First-principles data

crystal & case & theory & remark & result \\
\hline
amorphous phase of In-Ga-Zn-O with 1:1:2 cation stoichiometry & 18 non-hydroxyl O atoms (those within 4 Å of the defect) at an O vacancy holding two H (charge +2; as one H on metal and a hydroxyl; the missing O was bonded to 1 In, 1 Ga and 2 Zn; nearest metals Zn at 2.0 Å, Zn at 2.0 Å, In at 2.2 Å, Ga at 2.4 Å and Zn at 3.4 Å) & r²SCAN & not checked against measurements; a learned potential made the glass; without the cell's charged background, about 0.2 eV higher per unit of positive charge & mean initial-state O 1s core-level shift (CLS) in binding energy vs. the same atoms without the defect 0.23 eV \\
2H-AlN & B-on-Al substitution next to a Ga-on-Al substitution, charge 0, atom: N with 1 B at 1.67 Å, 2 Al at 1.93 Å and 1 Ga at 1.99 Å, 1.7 Å from the defect & PBEsol ΔSCF on r2SCAN geometries & such values missed their lab check & N 1s XPS chemical shift relative to the defect-free host 0.36 eV \\
α-In2Se3-type monolayer of Al2S2Se (S-Al-Se-Al-S from the bottom) & homogeneous switching at fixed lattice constants, s = 0 with the fourfold metal on the lower side and the sixfold on the upper, s the path length over all atoms & r2SCAN+rVV10 & not checked against measurements & Δz of the middle anion above the metals' average at s = 0.28 Å 0.33 angstrom; Δz of the middle anion above the metals' average at s = 0.56 Å 0.31 angstrom; Δz of the middle anion above the metals' average at s = 0.86 Å 0.27 angstrom; Δz of the middle anion above the metals' average at s = 1.15 Å 0.23 angstrom; Δz of the middle anion above the metals' average at s = 1.42 Å 0.18 angstrom; Δz of the middle anion above the metals' average at s = 1.76 Å 0.11 angstrom \\
c-BP & La-on-B substitution, off-site La, q = +1, total spin moment 1 μB & PBEsol & rough, as its electronic state depends on the k-points & shortest La–P distance among the neighbors of La and of its initial site 2.56 angstrom; lanthanum–phosphorus separation (2nd closest P atom neighbouring La or its initial position) 2.56 angstrom; 3rd shortest La–P distance, counting neighbors of La and of its unrelaxed position 2.59 angstrom; shortest La–B distance among the neighbors of La and of its initial site 2.66 angstrom; lanthanum–boron separation (2nd closest B atom neighbouring La or its initial position) 2.70 angstrom; interatomic distance between La and the 4th nearest of the phosphorus atoms neighboring it or its starting position 2.76 angstrom \\
OH-covered monoclinic HfO2(-111) (2.3 terminal OH nm⁻², 2.3 bridging OH nm⁻²) & band of the O-H stretch of OH bonded to Hf (one mode per cell) at the reacting site before the step O-H* + GaEt3 → O-GaEt2* + C2H6, simulation cell of 1.3 nm² & rev-vdW-DF2 & not checked against measurements & infrared intensity I⊥ (per cell, field perpendicular to the surface plane) 12 km/mol \\
clean (111) surface of copper & gain peak (mostly the rock of CH3 bonded to N) in the infrared difference spectrum (after less before, reacting groups only, field normal to the surface, 20 cm-1 line width) of the step SiMe3(NMe2) → SiMe3* + NMe2*, simulation cell of 0.9 nm² & r2SCAN+rVV10 & not checked against measurements; the product may have lower forms & IR band strength gained per cell, quoted for a single line with the same peak height 1.7 km/mol \\
a CuInP2S6-type monolayer of CuBiP2S6 in its polar form & the polar form is taken with its dipole pointing up, in an applied vertical field D/ε0, positive upward, atoms held fixed & LDA & not checked against measurements & out-of-plane electronic polarizability per unit area divided by ε_0 (slope of potential step vs. field) 5.28 angstrom \\
reaction MoH2Cp2* → MoH2(cyclo[CCHCHCHCH])(Cp)* + H* on Mo(321) precovered with 10.8 O per nm² & A = 1.67 nm² & harmonic transition-state theory on rev-vdW-DF2 & this method missed its lab check on clean surfaces' barriers; the barrier may be too low, as DFT didn't follow the whole path; the path may rise further; only an estimate, as no saddle converged; may be too fast, as any rise to the separated fragments isn't counted & log10 of the reactive sticking coefficient at 300 °C, neglecting site blocking by the layer 0.0 \\